According to r²SCAN, orthorhombic CLi4Mn4N2S in Pnc2 has a formation energy of -0.61 eV atom⁻¹.